Calculated properties

Q: What does r2SCAN+rVV10 give for a C atom (bonded to O and Ru, and to 3 W of the surface) of intact adsorbed RuCpEt(CO)2 on uncovered (110) face of tungsten (0.88 nm⁻² coverage)?
A: The bond length C-O is 1.36 Å, the bond length C-Ru is 2.06 Å, the shortest bond length C-W (to the surface) is 2.05 Å, the longest bond length C-W (to the surface) is 2.39 Å and the height above the adsorbate-free surface's top heavy atom is 1.3 Å.